First-principles data

Compound  Symmetry  Case  Method  Dilatation ΔV/V [%]
O6 Sr2 Ti1 Zr1  I4/m, tetragonal  under 6 GPa pressure  DFT-PBEsol  -3.309
indium(III) fluoride (InF$_{3}$)  R$\bar{3}$c, rhombohedral  under 15 GPa pressure  DFT-r2SCAN  -19.67
omega-phase titanium  -  under 2 GPa pressure  DFT-PBE  -1.695
As2 B1 Ga1  R3m, rhombohedral  under 12 GPa pressure  DFT-PBE  -10.69